First-principles data

We ran DFT (PBE) on TiO2 (Fm-3m) (on the lattice of ZrO2) and found that its hole mass (harmonic mean over directions) is 0.571 m_e. In experiments on unstrained TiO2 (anatase, I41/amd), the hole mass is 0.8 m_e.
When HfLi8O6 (R-3, No. 148) ((0001)-plane biaxial strain: -1%) is calculated with DFT (PBE), the hole mass (harmonic mean over directions) is 1.539 m_e, the energy relative to the unstrained cell is 1.416 meV/atom and the mean in-plane stress, positive in tension is -2.140 GPa.
When As2SeTe2 (R3m) is calculated with PBE+D4 (remark: doubtful: the gap is so narrow that the bands may be inverted), the hole mass (harmonic mean over directions) is 0.033 m_e.
When In3Al2Sb5 (C2) (on the lattice of Ga3Al2Sb5) is calculated with DFT (PBE), the hole mass (harmonic mean over directions) is 0.123 m_e.
We ran mBJ on O5Ta2 (Cmmm, No. 65) ((001)-plane biaxial strain: +1%) and found that its hole mass (harmonic mean over directions) is 2.708 m_e.
When ClGa2P (R3m, No. 160) is calculated with DFT (PBE) (remark: doubtful), the hole mass (harmonic mean over directions) is 1.065 m_e.
We ran BLYP+D3(BJ)-ATM on La3LuO6 (Cm, No. 8) (remark: doubtful) and found that its hole mass (harmonic mean over directions) is 2.938 m_e.
We ran rSCAN on La2ScAlO6 (I4/m) and found that its hole mass (harmonic mean over directions) is 1.001 m_e.
When trigonal F6Li2Zr ((0001)-plane biaxial strain: -0.5%) is calculated with RPBE (remark: doubtful), the hole mass (harmonic mean over directions) is 4.217 m_e.
We ran GLLB-SC on ZrGeSi2O8 (P3) (at 2 GPa) (remark: doubtful) and found that its hole mass (harmonic mean over directions) is 3.393 m_e.
We ran PW91 on cubic perovskite O3SrTi (7.5 GPa) (remark: doubtful) and found that its hole mass (harmonic mean over directions) is 1.156 m_e.
We ran DFT (PBEsol) on LiNaO6Ta2 (R3, No. 146) (-3% axial strain in the [1-100] direction) (remark: doubtful) and found that its hole mass (harmonic mean over directions) is 2.342 m_e.